Formula & Symmetry & System & Functional & Remark & Formation energy [eV] \\
\hline
Ru & R-3m & neutral H interstitial, 36-atom host supercell, chemical potentials taken from the elemental phases & SOGGA & doubtful: it includes the strain energy of another functional's geometry & -0.06 \\
Mg2CdZnTe4 & R3m & neutral Mg-on-Cd antisite, 32-atom cell, from the pure elements & r2SCAN+SOC & doubtful: it includes the strain energy of another functional's geometry & -0.98 \\
Ge9C & Cm & neutral Ge self-interstitial, supercell size: 30 atoms, chemical potential limit: Ge-rich & DFT-LDA & doubtful: it includes the strain energy of another functional's geometry & 1.41 \\
RbMg4Bi3 & P4/mmm & neutral Mg self-interstitial, 32-atom host supercell, chemical potentials taken from the elemental phases & vdW-DF3-opt1 & doubtful: it includes the strain energy of another functional's geometry & 0.89 \\
CaMgAu2 & P4/mmm & neutral Mg-on-Ca antisite defect, 32-atom host supercell, chemical potentials taken from the elemental phases & hybrid DFT (HSE06) & doubtful: it includes the strain energy of another functional's geometry & 0.37 \\
Mn2GeI6 & - & neutral Mn-on-Ge antisite defect in a sheet, 36-atom host supercell, chemical potentials taken from the elemental phases & MACE-MPA-0 (machine-learned potential) & not the ground state & -0.40 \\
BaRhBiO6 & P312 & neutral Ba self-interstitial, 27-atom host supercell, chemical potentials taken from the elemental phases & r2SCAN+D3(BJ) & - & -4.71 \\
InAsS3 & - & neutral As-on-S antisite defect (next to 2 As and 1 In) in a sheet, 20-atom host supercell, chemical potentials taken from the elemental phases & hybrid DFT (HSE06) & doubtful: it includes the strain energy of another functional's geometry & 1.26 \\
TaMoCo5Al & Amm2 & neutral H interstitial, 32-atom host supercell, chemical potentials taken from the elemental phases & hybrid DFT (HSE06) & doubtful: it includes the strain energy of another functional's geometry & -8.81 \\
YRh2Bi2 & Pmmn & neutral Bi self-interstitial, 30-atom host supercell, chemical potentials taken from the elemental phases & revTPSS & doubtful: it includes the strain energy of another functional's geometry & 1.36 \\
MgCu2SiS2Se2 & C2 & neutral Mg interstitial, 32-atom cell, from the pure elements & DFT (PBEsol) & - & 0.96 \\
Sc6PtSn2 & P31m & neutral Sc vacancy (13-fold site), 27-atom cell, from the pure elements & r2SCAN+SOC & doubtful: it includes the strain energy of another functional's geometry & 1.82 \\
Zr4MoIn3 & P4/mmm & neutral Mo self-interstitial, 32-atom host supercell, chemical potentials taken from the elemental phases & DFT (r2SCAN) & - & 2.81 \\
K2AuBr4 & P4/mmm & neutral Br monovacancy, 28-atom host supercell, chemical potentials taken from the elemental phases & PET-OMat-S (machine-learned potential) & - & 0.94 \\
Ca3Ag2Al7 & R-3m & neutral Ca monovacancy (16-fold site), 48-atom host supercell, chemical potentials taken from the elemental phases & MACE-MPA-0 (machine-learned potential) & - & 2.20 \\
Ti3Ru8Al5 & I4mm & neutral Ru monovacancy (site 1 of 4), 32-atom host supercell, chemical potentials taken from the elemental phases & DFT (PBEsol) & - & 1.92 \\